Calculated properties

Li2IrSn (F-43m, no. 216)
functional: DFT-r2SCAN
heat of formation: -0.43 eV atom⁻¹